* a free-standing (001) film of 4 cation layers cut from polar orthorhombic (Pca21) Hf0.5Zr0.5O2, polar axis c, Hf and Zr in alternate planes, with 2 H2O taken up on each face per 26 Å² cell: r²SCAN on r²SCAN+rVV10 geometries (remark: not checked against measurements) E(parent bulk) − E(monoclinic P21/c bulk) 55.3 meV per cation